First-principles data

Crystal; Symmetry; System; Functional; Remark; Result
rutile germania; -; Fe_Ge center, charge 0, spin 1, about D2h symmetry, nucleus: O with 3 Ge at 1.87 to 1.93 Å, 4.31 Å from the atom with the most spin, mean of 2 alike; r²SCAN on HSE06 geometries; -; "¹⁷O quadrupole coupling constant 8.04 MHz; site spin magnetisation (Voronoi-cell integration) -0.002 electrons"
hexagonal lanthana; P-3m1, trigonal; (Hf_La–Hf_La) defect complex, charge +1, spin 1/2, about C1 symmetry, nucleus: O with 1 Hf at 2.05 Å and 3 La at 2.39 to 2.46 Å, 2.05 Å from the atom with the most spin, mean of 2 alike; DD-PBE0 on HSE06 geometries; "this charge is never the stable one; the sign means little, as η is near 1"; ¹⁷O quadrupole coupling constant 0.60 MHz
ferroelectric orthorhombic hafnia; -; (Sr_Hf–Y_Hf) defect complex, charge 0, spin 1/2, about C1 symmetry, nucleus: O with 3 Hf at 2.06 to 2.22 Å and 1 O at 2.33 Å, 2.33 Å from the atom with the most spin; r²SCAN on HSE06 geometries; "a lower, rearranged state exists; the electron may be partly the host's own"; "¹⁷O quadrupole coupling constant -3.47 MHz; site spin magnetisation (Voronoi-cell integration) 0.249 electrons"
HfZrO4; Pc; Ga on Hf's site next to N on O's site, polar orthorhombic phase, Hf and Zr in alternate (001) planes, charge -1, spin 1/2, on the O site with 2 Hf and 1 Zr at a mean 2.11 Å, about C1 symmetry, nucleus: O with 1 Hf at 2.00 Å, 1 Ga at 2.10 Å and 1 Zr at 2.11 Å, 2.7 Å from the atom with the most spin; r²SCAN on HSE06 geometries; "this charge is never the stable one; the sign means little, as η is near 1"; ¹⁷O quadrupole coupling constant -1.82 MHz
MgO; Fm-3m; B on Mg's site next to F on O's site, charge +1, spin 1/2, about Cs symmetry, nucleus: O with 1 B at 1.53 Å and 5 Mg at 2.09 to 2.40 Å, 1.53 Å from the atom with the most spin, mean of 2 alike; r²SCAN on HSE06 geometries; -; "¹⁷O quadrupole coupling constant -4.20 MHz; site spin magnetisation (Voronoi-cell integration) 0.051 electrons"
corundum (aluminum oxide); -; (Hf_Al–Y_Al) defect complex, charge 0, spin 1/2, about C3 symmetry, nucleus: O with 3 Al at 1.84 to 1.98 Å and 1 Hf at 2.04 Å, 2.04 Å from the atom with the most spin, mean of 3 alike; r²SCAN on HSE06 geometries; the sign means little, as η is near 1; ¹⁷O quadrupole coupling constant 2.47 MHz
zircon-type hafnium silicate; -; (Al_Si–Si_Hf) defect complex, charge -2, spin 1/2, about C1 symmetry, nucleus: O with 2 Si at 1.65 to 1.76 Å and 1 Hf at 2.35 Å, 1.76 Å from the atom with the most spin; r²SCAN on HSE06 geometries; -; "¹⁷O quadrupole coupling constant -4.63 MHz; site spin magnetisation (Voronoi-cell integration) 0.050 electrons"
zircon (ZrSiO₄); -; (La_Zr–La_Zr) defect complex, charge +2, spin 2, about C2 symmetry, nucleus: O with 1 Si at 1.67 Å and 2 Zr at 2.24 to 2.32 Å, 5.67 Å from the atom with the most spin, mean of 2 alike; r²SCAN on HSE06 geometries; the defect's images may have set the spin's place; "¹⁷O quadrupole coupling constant -4.48 MHz; site spin magnetisation (Voronoi-cell integration) 0.375 electrons"
wurtzite zinc oxide; -; (Ag_Zn–V_Zn) defect complex, charge -2, spin 1/2, about Cs symmetry, nucleus: O with 3 Zn at 1.89 Å, 3.33 Å from the atom with the most spin, mean of 2 alike; r²SCAN on HSE06 geometries; -; "¹⁷O quadrupole coupling constant 3.97 MHz; site spin magnetisation (Voronoi-cell integration) 0.011 electrons"
anatase titanium dioxide; -; Cr_Ti center, charge 0, spin 1, about C2v symmetry, nucleus: O with 2 Ti at 1.90 to 1.96 Å and 1 Cr at 1.95 Å, 1.95 Å from the atom with the most spin, mean of 2 alike; r²SCAN on HSE06 geometries; -; "¹⁷O quadrupole coupling constant -2.33 MHz; site spin magnetisation (Voronoi-cell integration) 0.032 electrons"
beta-gallium(III) oxide; -; (Be_Ga–Hf_Ga) defect complex, charge +1, spin 1/2, on the Ga site with 4 O at a mean 1.84 Å and the Ga site with 6 O at a mean 2.00 Å, about C1 symmetry, nucleus: O with 1 Be at 1.60 Å and 2 Ga at 1.83 to 1.94 Å, 2.66 Å from the atom with the most spin; r²SCAN on HSE06 geometries; -; "¹⁷O quadrupole coupling constant 5.04 MHz; site spin magnetisation (Voronoi-cell integration) 0.045 electrons"
monoclinic zirconium dioxide; -; (Al_Zr–Cl_O) defect complex, charge -1, spin 1/2, on the O site with 3 Zr at a mean 2.09 Å, about C1 symmetry, nucleus: O with 4 Zr at 2.12 to 2.30 Å, 2.12 Å from the atom with the most spin; r²SCAN on HSE06 geometries; -; "¹⁷O quadrupole coupling constant 0.29 MHz; site spin magnetisation (Voronoi-cell integration) 0.068 electrons"
cubic yttria; Ia-3, cubic; Sb_Y center, charge -3, spin 1/2, on the Y site with 6 O at a mean 2.28 Å, about C2 symmetry, nucleus: O with 1 Sb at 2.15 Å and 3 Y at 2.15 to 2.18 Å, 2.15 Å from the atom with the most spin, mean of 2 alike; r²SCAN on HSE06 geometries; this charge is never the stable one; "¹⁷O quadrupole coupling constant -2.28 MHz; site spin magnetisation (Voronoi-cell integration) 0.093 electrons"